Simulation summary

Q: What does WC give for Nb3Si2 (niobium silicide) in P4/mbm ((100) biaxial strain, ε = -1.6%)?
A: The density of states within about 0.2 eV of the Fermi level is 0.684 states/eV per atom.

Task: estimate the PBEsol result for intermetallic LaAu5 in P6/mmm (lattice fixed to that of PuAu5).
Answer: density of states within about 0.2 eV of the Fermi level 0.507 states/eV per atom, shear modulus (Hill average) 38.10 GPa, Young's modulus (Hill average) 105.1 GPa, elastic constant C11 202.7 GPa, elastic constant C12 114.6 GPa and elastic constant C13 113.9 GPa

Task: estimate the PBEsol result for intermetallic Hf5AlRh4 in P4/mmm (pressurized to 6 GPa).
Answer: density of states within about 0.2 eV of the Fermi level 0.770 states/eV per atom

Q: What does TASK give for AgTeS2 in Pmn2_1?
A: The density of states within about 0.2 eV of the Fermi level is 0.152 states/eV per atom.

Task: estimate the PBEsol result for Zr4TaN4 (zirconium tantalum nitride) in I4/m.
Answer: density of states within about 0.2 eV of the Fermi level 0.314 states/eV per atom

Task: estimate the HSE06 result for SrNi2P2 (strontium nickel phosphide) in I4/mmm ((110) biaxial strain, ε = +2.4%).
Answer: density of states within about 0.2 eV of the Fermi level 0.436 states/eV per atom, energy relative to the unstrained cell 6.007 meV/atom and mean in-plane stress, positive in tension 2.355 GPa

Task: estimate the WC result for Hf3NbCu4 in P4/mmm.
Answer: density of states within about 0.2 eV of the Fermi level 1.110 states/eV per atom and spin polarisation near the Fermi level 1.78 %

Q: What does PBEsol+SOC give for Zn3CuO (zinc copper oxide) in Pm-3m?
A: The density of states within about 0.2 eV of the Fermi level is 0.265 states/eV per atom.

Q: What does r2SCAN give for B11 AuTi ((110) biaxial strain, ε = -3%)?
A: The density of states within about 0.2 eV of the Fermi level is 0.490 states/eV per atom, the mean Fermi velocity is 4.245 10⁵ m/s, the energy relative to the unstrained cell is 34.63 meV/atom and the mean in-plane stress, positive in tension is -11.47 GPa.

Task: estimate the HSE06 result for PdBaS2O in Cmcm.
Answer: density of states within about 0.2 eV of the Fermi level 0.318 states/eV per atom

Task: estimate the AM05+SOC result for Fe3GaSn2 in P6/mmm (remark: not the ground state).
Answer: density of states within about 0.2 eV of the Fermi level 0.541 states/eV per atom, largest spin moment on one atom 1.800 μB and largest orbital moment on one atom, in size 0.068 μB

Q: What does HSE06 give for U2W in I4/mmm?
A: The density of states within about 0.2 eV of the Fermi level is 1.488 states/eV per atom and the mean Fermi velocity is 3.215 10⁵ m/s.

Q: What does SOGGA give for Zr4WN5 (zirconium tungsten nitride) in R-3m?
A: The density of states within about 0.2 eV of the Fermi level is 0.397 states/eV per atom.

Q: What does HISS give for intermetallic CaIrPd in Imma (remark: doubtful: the k-mesh, or the interpolation on it, may be too coarse)?
A: The density of states within about 0.2 eV of the Fermi level is 0.326 states/eV per atom.

Q: What does PBEsol give for V7Mo2 in C2/m (+2.25% biaxial strain in the (100) plane)?
A: The density of states within about 0.2 eV of the Fermi level is 1.329 states/eV per atom, the energy relative to the unstrained cell is 13.47 meV/atom and the mean in-plane stress, positive in tension is 7.032 GPa.

Q: What does HSE12s give for Pt2LaSbAs in P4/nmm?
A: The density of states within about 0.2 eV of the Fermi level is 0.242 states/eV per atom.

Task: estimate the SOGGA11 result for SnHgSeTe in Amm2.
Answer: density of states within about 0.2 eV of the Fermi level 0.399 states/eV per atom

Task: estimate the r2SCAN result for Hf3Zr3NiSb2 (hafnium zirconium nickel antimonide) in P-62m.
Answer: density of states within about 0.2 eV of the Fermi level 0.617 states/eV per atom

Task: estimate the v2-sregTM result for intermetallic Ni3Al5 in C2/m ((001) biaxial strain, ε = +3%).
Answer: density of states within about 0.2 eV of the Fermi level 0.329 states/eV per atom

Task: estimate the HSE06 result for intermetallic AlNb2Mo in Fm-3m.
Answer: density of states within about 0.2 eV of the Fermi level 0.821 states/eV per atom and mean Fermi velocity 4.076 10⁵ m/s

Q: What does LDA give for intermetallic WMoRuNi in Pmm2 (uniaxially strained by +0.8% along [010])?
A: The density of states within about 0.2 eV of the Fermi level is 0.975 states/eV per atom and the mean Fermi velocity is 3.455 10⁵ m/s.

Task: estimate the HSE12 result for intermetallic MgTiAg4 in Cmmm (uniaxially strained by +1.5% along [100]).
Answer: density of states within about 0.2 eV of the Fermi level 0.298 states/eV per atom, energy relative to the unstrained cell 2.034 meV/atom and uniaxial stress, positive in tension 2.490 GPa

Q: What does TM give for PdIr2Si2 (palladium iridium silicide) in P-3m1?
A: The density of states within about 0.2 eV of the Fermi level is 0.554 states/eV per atom.

Task: estimate the r2SCAN result for intermetallic NbCo8 in I4/mmm (lattice fixed to that of MnCo8).
Answer: density of states within about 0.2 eV of the Fermi level 0.952 states/eV per atom, spin polarisation near the Fermi level -65.64 % and largest spin moment on one atom 1.625 μB